{"formula": "Sc2NiZn", "sg": "P6_3cm", "xc": "GGA-PBE", "formation energy from the elements [eV per atom]": -0.3}
{"formula": "Ge2Pb5C5", "sg": "P3m1", "xc": "GGA-PBE", "remark": "doubtful: it includes the strain energy of another functional's geometry", "formation energy from the elements [eV per atom]": 1.4}
{"formula": "KLaHf2O6", "sg": "P4/mmm", "xc": "r²SCAN", "formation energy from the elements [eV per atom]": -3.6}
{"formula": "ReSTe", "sg": "P63mc", "xc": "LDA", "formation energy from the elements [eV per atom]": -0.2}
{"formula": "SrCu2Al2O6", "sg": "I4/mcm", "xc": "GGA-PBE", "formation energy from the elements [eV per atom]": -1.7}
{"formula": "Hg2Zn2As2BrCl", "sg": "P3m1", "xc": "PET-OMAD-S (machine-learned potential)", "formation energy from the elements [eV per atom]": -0.3}
{"formula": "PbCdSSe", "sg": "P-6m2", "xc": "LDA", "formation energy from the elements [eV per atom]": -0.3}
{"formula": "ordered W0.5Mo0.5Al2", "sg": "F222", "xc": "vdW-DF2", "remark": "doubtful: it includes the strain energy of another functional's geometry", "formation energy from the elements [eV per atom]": -0.1}